According to r²SCAN molecular dynamics, the recoil ejection of O from the surface of fluorinated bixbyite In2O3(111), with 10.1 F per nm² (O sitting 1.27 Å below the top atom, 3-fold coordinated to substrate In, one run after a 7.199 eV kick straight out along the normal, lateral cell area 1.78 nm², 0 K) has a kinetic energy of O along the surface normal at t = 5.89 fs of 6.28 eV, a kinetic energy of O along the surface normal at t = 12.62 fs of 3.99 eV, a kinetic energy of O along the surface normal at t = 19.97 fs of 2.07 eV, a kinetic energy of O along the surface normal at t = 32.21 fs of 1.12 eV, a kinetic energy of O along the surface normal at t = 47.99 fs of 0.62 eV and a kinetic energy of O along the surface normal at t = 68.99 fs of 0.36 eV.